Computed values

Compound; Space group; Functional; Remark; Bulk modulus B [GPa]
Sn3InO; Pm-3m; LDA; -; 70
La3YO8; Cm; MACE-MPA-0 (machine-learned potential); -; 103
Rb2LiIrCl6; I4/m, no. 87; PBEsol; -; 27
Ba4Ir2Pt2C3N; Fmmm, no. 69; PET-OMat-S (machine-learned potential); -; 87
Cu2Ga; P-3m1; HSE06; -; 118
MgGa2Ge; P4/mmm, no. 123; PET-OMat-S (machine-learned potential); doubtful: it relaxed to a cell whose proportions differ from the given one's by over 8%; 57
RuSi2Al6; P-62m, no. 189; PET-OMat-S (machine-learned potential); -; 96
AgInSnTe2Se2; P1; MACE-MPA-0+D3(BJ) (machine-learned potential); -; 31